Calculated properties

With DFT-HSE06, we obtain for Nb on Hf's site next to Y on Hf's site in monoclinic HfO2 [P21/c] (charge -1, spin 1/2, about C1 symmetry, nucleus: Y with 7 O at 2.17 to 2.36 Å, part of the defect, 3.3 Å from the atom with the most spin) (remark: hardly checked against measurements for such a metal; the isotropic part lacks core polarization) a ⁸⁹Y principal hyperfine coupling constant (smallest in magnitude) of -1.39 MHz, an intermediate-magnitude principal value of the ⁸⁹Y hyperfine tensor of -1.50 MHz and an yttrium-89 principal hyperfine coupling of greatest magnitude of -1.95 MHz.

Calculations on interstitial H next to interstitial H in cubic Y2O3 [Ia-3] (charge -1, spin 1/2, about C3 symmetry, nucleus: Y with 6 O at 2.25 to 2.34 Å, 4.44 Å from the atom with the most spin, mean of 3 alike) with DFT-HSE06 (remark: this charge is never the stable one; the isotropic part lacks core polarization) yield a ⁸⁹Y principal hyperfine coupling constant (smallest in magnitude) of -1.46 MHz, an intermediate-magnitude principal value of the ⁸⁹Y hyperfine tensor of -1.49 MHz and an yttrium-89 principal hyperfine coupling of greatest magnitude of -2.13 MHz.